{"compound": "CO2 adspecies on the Si termination of tetragonal MoSi2(112)", "method": "rev-vdW-DF2", "shortest O–Si bond length between adsorbate and surface [Å]": 1.80, "shortest C–Mo bond length between adsorbate and surface [Å]": 2.14, "shortest C–Si bond length between adsorbate and surface [Å]": 2.32, "r_max(O–C), adsorbate-internal bonds [Å]": 1.34}
{"compound": "H2O2 on an unpassivated Si0.5Ge0.5(100) film surface, buckled dimers, primitive (2×2) reconstruction", "system": "molecular adsorbate, areal density 0.82 nm⁻²", "method": "r2SCAN+rVV10", "remark": "one random arrangement of the alloy; at best metastable, as a reacted form is lower in r2SCAN+rVV10", "shortest bond from adsorbate O to surface Si [Å]": 1.92, "maximum change in O–H bond length upon adsorption [Å]": 0.027, "maximum change in O–O bond length upon adsorption [Å]": 0.016}
{"compound": "SiHOC(CH3)(CHC(CH3)(O)) on CoSi2(111) terminated by silicon", "method": "rev-vdW-DF2", "shortest O–Si bond length between adsorbate and surface [Å]": 1.73, "shortest C–Co bond length between adsorbate and surface [Å]": 2.26, "shortest C–Si bond length between adsorbate and surface [Å]": 1.94, "shortest Si–Co bond length between adsorbate and surface [Å]": 2.21, "minimum Si(ads)-Si(surf) bond distance [Å]": 2.50, "largest C-C bond length inside the adsorbate [Å]": 1.52}
{"compound": "SiIOC(CH3)(CHC(CH3)(O))* on Si-terminated PtSi(011) (b < a < c setting)", "method": "rev-vdW-DF2", "shortest O–Si bond length between adsorbate and surface [Å]": 1.67, "shortest C–Si bond length between adsorbate and surface [Å]": 1.97, "minimum Si(ads)-Si(surf) bond distance [Å]": 2.32, "shortest Si–Pt bond length between adsorbate and surface [Å]": 2.42, "largest C-C bond length inside the adsorbate [Å]": 1.52, "r_max(C–O), adsorbate-internal bonds [Å]": 1.46}
{"compound": "SiH2OCH3 adsorbed on the Si-terminated TaSi2(10-12) surface", "method": "rev-vdW-DF2", "remark": "the surface itself rearranges", "shortest O–Si bond length between adsorbate and surface [Å]": 1.83, "shortest Si–Ta bond length between adsorbate and surface [Å]": 2.57, "minimum Si(ads)-Si(surf) bond distance [Å]": 2.77, "shortest H–Ta bond length between adsorbate and surface [Å]": 1.94, "intra-adsorbate C–H bond length [Å]": 1.10, "intra-adsorbate C–O bond length [Å]": 1.46}
{"compound": "H2O adsorbed at the bare (10-10) face of β-Si3N4", "system": "molecular adsorbate, areal density 0.76 nm⁻²", "method": "r2SCAN+rVV10", "shortest bond from adsorbate O to surface Si [Å]": 1.87, "maximum change in O–H bond length upon adsorption [Å]": 0.011}
{"compound": "SiH2OCH(CH3)2(ads) on Si-terminated TiSi2(111), C54 phase", "method": "rev-vdW-DF2", "shortest O–Si bond length between adsorbate and surface [Å]": 1.86, "shortest Si–Ti bond length between adsorbate and surface [Å]": 2.57, "minimum Si(ads)-Si(surf) bond distance [Å]": 2.78, "internal C-C bond length of the adsorbate [Å]": 1.52, "intra-adsorbate C–O bond length [Å]": 1.48, "intra-adsorbate O–Si bond length [Å]": 1.81}
{"compound": "adsorbed SiO on Co/Si-terminated CoSi(100)", "method": "rev-vdW-DF2", "shortest O–Si bond length between adsorbate and surface [Å]": 1.75, "shortest Si–Co bond length between adsorbate and surface [Å]": 2.21, "minimum Si(ads)-Si(surf) bond distance [Å]": 2.62, "intra-adsorbate O–Si bond length [Å]": 1.68}
{"compound": "atomic O adsorbed on amorphous SiO2 with 4.1 F per nm²", "system": "surface coverage 0.69 /nm²", "method": "r2SCAN+rVV10", "remark": "distant slab atoms move, so it may depend on the cell's size; one small patch, and a learned potential made the glass; the surface is metastable, as it has a lower form; a bond of the surface opens", "shortest bond from adsorbate O to surface Si [Å]": 1.66, "shortest interfacial O–O bond (adsorbate–surface) [Å]": 1.46}
{"compound": "SiOC(CH3)(CHC(CH3)(O)) adsorbed on Si-terminated IrSi(011) (axes b < a < c)", "method": "rev-vdW-DF2", "shortest O–Si bond length between adsorbate and surface [Å]": 1.69, "shortest C–Si bond length between adsorbate and surface [Å]": 1.98, "shortest Si–Ir bond length between adsorbate and surface [Å]": 2.28, "minimum Si(ads)-Si(surf) bond distance [Å]": 2.83, "largest C-C bond length inside the adsorbate [Å]": 1.52, "r_max(C–O), adsorbate-internal bonds [Å]": 1.50}
{"compound": "atomic O adsorbed on Ru(0001) precovered with 15.7 Si per nm²", "system": "1.02 nm² cell", "method": "rev-vdW-DF2", "remark": "the layer is metastable", "shortest O–Si bond length between adsorbate and surface [Å]": 1.69}
{"compound": "H2O adsorbate on a clean NiSi(010) substrate, space group Pnma (No. 62, standard setting), b shortest", "system": "molecular adsorbate, areal density 0.89 nm⁻²", "method": "vdW-DF2", "remark": "the thin slab distorts; the surface is metastable, as it has a lower form", "shortest bond from adsorbate O to surface Si [Å]": 2.11}
{"compound": "atomic O adsorbed on 4H-SiC(000-1), with one H on each top C atom", "system": "surface coverage 1.02 /nm²", "method": "r2SCAN+rVV10", "remark": "at best metastable, as a reacted form is lower in r2SCAN+rVV10; a bond of the surface opens", "shortest bond from adsorbate O to surface Si [Å]": 1.65, "shortest bond from adsorbate O to surface C [Å]": 1.41}